DFT results

hydroxyl-covered wurtzite-type ZnO(0001) bearing 5.6 bridge-bonded OH groups per square nanometer, surface Zn atom (bonded to 4 O; 1.3 Å below the adsorbate-free surface's top heavy atom; one of 2 alike) beside intact adsorbed H2O2, coverage 0.92 per nm² by r2SCAN+rVV10 (remark: the slab has an unscreened polarization field; at best metastable, as a reacted form is lower; a bond of the surface opens) => smallest bond length d(Zn–O) 1.95 Å, maximum Zn–O bond length 2.08 Å